First-principles data

Calculations on tetragonal NbBeH7 [I4/mmm] with r²SCAN yield an E_form of 0.03 eV/atom. With HSE, we obtain for Li4BiSe2I3 [R-3m] a calculated band gap Eg of 1.70 eV. Calculations on Ca3AlSb3 [Cmce] with r2SCAN+rVV10 yield a net magnetization of 0.00 μ_B/atom. With r²SCAN, we obtain for MgTiCu2 [I4/mmm] a maximum on-site magnetic moment of 0.06 μ_B, a volume magnetization μ0M of 0.02 T, a magnitude of the spin polarization at the Fermi level of 13 % and a magnetic energy difference ΔE = E_other − EFM (lowest-energy other order) of 0.0 meV per magnetic atom.